At the ωB97X-D3(BJ) level, gaseous VO(OH)3 (name: trihydroxooxovanadium) shows a shortest V-O distance (center to ligand) of 1.552 Å, a longest V-O distance (center to ligand) of 1.767 Å, a smallest O-V-O angle of 109 degrees and a largest O-V-O angle of 110 degrees.

At the PBE0-D3(BJ) level, gaseous [V(OMe)4]2 (remark: a ground state's spin is unsure) shows a shortest V-O distance (centre to ligand) of 1.773 Å, a longest V-O distance (centre to ligand) of 2.094 Å, an intrinsic atomic orbital charge on the central V of 1.51 e, a Bader charge on the central V of 2.20 e and a distance between the two central atoms of 3.161 Å.